With r²SCAN+rVV10, we obtain for the point defect Pb_Hg in hexagonal HgO (substituted fraction x = 1/12) a computed largest energy gap near the Fermi level of 1.183 eV and a computed E_gap (HOMO-LUMO) of 1.183 eV. In the lab, undoped HgO (Pnma) shows a band gap of 2.19 eV (photoconductivity).
With PBEsol+D3(BJ), we obtain for CaSn2Ge2O9 in C2 (remark: doubtful: it includes the strain energy of another functional's geometry) a ΔHf of -1.81 eV/atom.
With r²SCAN, we obtain for the IrNiSi(001) surface in P4/nmm (film 11.9 angstroms in thickness) a surface formation energy of 2.36 J m-2.
With GGA-PBEsol, we obtain for the point defect B_C (site 1 of 3) in AlC3Ti2W2 in P6_3mc (4.17% B doping) a mean density of states in a window of roughly ±0.4 eV centred on EF of 0.269 states/eV per atom.
Calculations on Al4Co2Ni in R3m with r²SCAN yield a volume of 12.7 Å^3/atom.
Calculations on the CaLa2Mg(110) surface in P4mm (film 7.8 angstroms in thickness) with r²SCAN (remark: doubtful) yield a mean density of states in a window of roughly ±0.2 eV centred on EF of 1.339 states/eV per atom.
Calculations on F2O6P2Ti in P-3m1 with rVV10 (remark: doubtful) yield a reciprocal of the direction-averaged inverse hole effective mass of 1.970 m₀.
Calculations on the point defect V_O^0 (site 1 of 12) in Al5CdGa5O16 in Cm (27 atoms per supercell, pure elements as reference) with HSE yield an energy of formation of 4.04 eV.
With HSE12, we obtain for a sheet of Sn3S4Se2 (remark: doubtful) an E_vac − E_VBM of 7.09 eV.
With HSEsol, we obtain for wurtzite-derived N2SiZn a computed largest energy gap near the Fermi level of 4.830 eV and a computed E_gap (HOMO-LUMO) of 4.830 eV.
Calculations on a (100) slab of BiCaPd (approximately 11 Å thick, indexed in the unit cell of the ordered structure) with r²SCAN yield a mean density of states in a window of roughly ±0.2 eV centred on EF of 0.482 states/eV per atom.
With GGA-PBEsol, we obtain for Co2Ga5Sr in Immm a lowest zone-centre optic mode frequency (negative when imaginary) of 47.41 cm^-1.
Calculations on the ordered PbS0.6Se0.4(110) surface in I4/mmm (film 12.0 angstroms in thickness) with r²SCAN yield a computed band-gap energy of 1.56 eV.
With GGA-PBEsol, we obtain for C3Lu3Sc in Cc an aggregate compressional wave velocity VP of 4.264 km/s, a vt (polycrystal) of 2.324 km/s and a Debye temperature from elastic constants of 315.4 K.
With r²SCAN, we obtain for a neutral Zn vacancy (site 1 of 4) in Cd2Zn4SeTe5 in P1 (24-atom cell, from the pure elements) an energy of formation of 2.59 eV.
With r²SCAN, we obtain for the La2OSn(001) surface in P4/nmm (film 9.2 angstroms in thickness) (remark: doubtful) an E_vac − EF of 3.25 eV.
With PET-OMat-S (machine-learned potential), we obtain for Br6CsDyLiRb in Pmmm (remark: doubtful: the cell and its end members may not have kept one structure) a formation energy referenced to the P4/mmm phases of Rb2LiDyBr6 and Cs2LiDyBr6 of 0.202 meV/atom.
With optB88-vdW, we obtain for the ordered Sc0.4In0.4Ga0.2N(010) surface in Immm (film 4.6 angstroms in thickness) an E_vac − E_VBM of 4.53 eV.
With HSE, we obtain for the (001) surface of Ta2W in I4/mmm (4.9 Å film) a computed band-gap energy of 0.00 eV.
With HISS+SOC, we obtain for the (100) surface of NaAlI4 in I-4 (17.8 Å film) an E_vac − E_VBM of 7.37 eV.
Calculations on a neutral Y vacancy in CaY2Cu2Al7 in C2/m (36-atom cell, from the pure elements) with MACE-MPA-0 (machine-learned potential) yield an energy of formation of 2.50 eV.
With GGA-PBEsol, we obtain for Au2BaSi in I4_1/amd (remark: without LO-TO splitting) a maximum zone-center phonon frequency (no LO-TO splitting) of 437 cm^-1.
Calculations on a neutral Hf interstitial in Hf5Ga2N3 in R-3m (40-atom cell) with r²SCAN+rVV10 yield a mean density of states in a window of roughly ±0.4 eV centred on EF of 0.355 states/eV per atom.
With r²SCAN, we obtain for I6RbTl2Y in R3 a ΔHf of -1.44 eV/atom.